First-principles data

Ta2W2SSe7 (Pm) / rev-vdW-DF2 (remark: doubtful: it includes the strain energy of another functional's geometry) / formation energy: -0.7 eV/atom
As2Se2S, sheet / WC (remark: doubtful: it includes the strain energy of another functional's geometry) / formation energy: -0.1 eV/atom
Hf3 S8 Ti1, two-dimensional structure / PBEsol / formation energy: -1.5 eV/atom
Cs2Hg2Sb2SeS5 (Cm) / LDA / formation energy: -0.6 eV/atom
Al2 As2 Ga1 P1 (Cm) / r²SCAN+D3(BJ)-ATM / formation energy: -0.6 eV/atom
K3NaTe2O8 (P-3m1) / LDA (remark: doubtful: it includes the strain energy of another functional's geometry) / formation energy: -1.6 eV/atom
Al1 Ga5 N4 P2 (P3m1) / r2SCAN (remark: doubtful: it includes the strain energy of another functional's geometry) / formation energy: -0.5 eV/atom
Cr1 Si1 Te3 (R-3), two-dimensional structure, 1L / LDA (remark: doubtful: it includes the strain energy of another functional's geometry) / formation energy: 0.0 eV/atom